DFT results

crystal & symmetry & case & theory & remark & result \\
\hline
RhAl5 & Amm2 & neutral Rh vacancy, 36-atom cell & AM05 & - & density of states within about 0.4 eV of the Fermi level 0.411 states/eV per atom \\
Hf5C2N3 & C2/m & S substituting for N (site 1 of 2), 1 in 9 & PBEsol & - & density of states within about 0.4 eV of the Fermi level 0.235 states/eV per atom \\
Ge1 Si7 Ti4 & C2, no. 5 & Hf_Ti center (next to 10 Si), 25% Hf doping & r2SCAN & - & density of states within about 0.4 eV of the Fermi level 0.330 states/eV per atom \\
Nb3SeS5 & Cm & - & PBE+D3(BJ) & doubtful & density of states within about 0.4 eV of the Fermi level 0.686 states/eV per atom \\
face-centered cubic platinum & - & - & LDA (VWN) & doubtful & density of states within about 0.4 eV of the Fermi level 1.565 states/eV per atom \\
niobium mononitride & Amm2, no. 38 & Ta_Nb center, doped with 12.5% tantalum and biaxially strained by -1.2% in the (101̄0) plane & WC & - & density of states within about 0.4 eV of the Fermi level 0.127 states/eV per atom \\
Ir1 Si4 Ti3 & Pm, no. 6 & Ga_Si center (site 1 of 4), 6.25% Ga doping & r2SCAN & - & density of states within about 0.4 eV of the Fermi level 0.513 states/eV per atom \\
C3 Hf4 N3 Zr2 & C2/m, no. 12 & - & LDA & - & density of states within about 0.4 eV of the Fermi level 0.277 states/eV per atom; energy of mixing from Zr2CN and Hf2CN in the C2/m structure 0.352 meV/atom \\
Hf1 S2 Te2 Zr1 & P3m1, no. 156 & Hf_Zr⁰ center, simulation box of 24 atoms & optB88-vdW & - & density of states within about 0.4 eV of the Fermi level 0.185 states/eV per atom \\
Bi1 O3 Ru1 & R3c, no. 161 & - & rev-vdW-DF2+U & - & density of states within about 0.4 eV of the Fermi level 0.699 states/eV per atom \\
Pt2 S2 Se1 Te1 & P3m1, no. 156 & Pt_Se⁰ center, simulation box of 24 atoms & rev-vdW-DF2 & - & density of states within about 0.4 eV of the Fermi level 0.241 states/eV per atom \\
S8 Ta1 W3 & Pmm2, no. 25 & - & PBE & - & density of states within about 0.4 eV of the Fermi level 0.216 states/eV per atom \\
Hf4TaC5 & I4/m & - & PBEsol & - & density of states within about 0.4 eV of the Fermi level 0.187 states/eV per atom \\
Ag1 Cu2 & P3̄m1, no. 164 & Li_Ag center, 1 in every 9 substituted & WC & doubtful & density of states within about 0.4 eV of the Fermi level 0.305 states/eV per atom \\
LiPd6Cd & P4/mmm & - & PBE & - & density of states within about 0.4 eV of the Fermi level 0.815 states/eV per atom \\
As1 Br1 W1 & Pm, no. 6 & - & r2SCAN+D3(BJ) & - & density of states within about 0.4 eV of the Fermi level 0.389 states/eV per atom \\
Hf1 Ti1 W4 & F4̄3m, no. 216 & V_Ti⁰ center, simulation box of 24 atoms & PBE & - & density of states within about 0.4 eV of the Fermi level 0.742 states/eV per atom \\
Ni1 Ru2 & P3̄m1, no. 164 & - & LDA & - & density of states within about 0.4 eV of the Fermi level 1.294 states/eV per atom \\
LaRu3Si2 & P6/mmm & Ga substituting for Si, 25% Ga & PBE & - & density of states within about 0.4 eV of the Fermi level 0.910 states/eV per atom \\
TiCrN2 & P4/mmm & - & PBE & - & density of states within about 0.4 eV of the Fermi level 0.386 states/eV per atom; spin polarisation near the Fermi level 3.96 %; largest spin moment on one atom 2.299 μB \\
C1 Ge2 Si7 & Cm, no. 8 & - & GFN1-xTB (tight binding) & - & density of states within about 0.4 eV of the Fermi level 0.065 states/eV per atom \\
filled skutterudite LaRu₄P₁₂ & - & Ruᵢ⁰ center, simulation box of 34 atoms & BLYP & - & density of states within about 0.4 eV of the Fermi level 0.183 states/eV per atom \\
Al5 Co2 & P6₃/mmc, no. 194 & Si_Al center (next to 10 Al and 3 Co), 1 in every 20 substituted & PBEsol & doubtful: the average over energy may be far from the value at the Fermi level itself, and can even change the other way & density of states within about 0.4 eV of the Fermi level 0.285 states/eV per atom \\
Bi2 Cs1 & Fd3̄m, no. 227 & - & PBE & doubtful & density of states within about 0.4 eV of the Fermi level 0.599 states/eV per atom \\